Rb2Si4O9 (P63/m); r2SCAN; per-axis rms displacement of Rb atoms from equilibrium at 0 K 0.046 Å; per-axis rms displacement of Si atoms from equilibrium at 0 K 0.039 Å; per-axis rms displacement of O atoms from equilibrium at 0 K 0.055 Å